formula; theory; formation energy per atom [eV per atom]
L21 Ni2ZrAl; r2SCANh; -0.6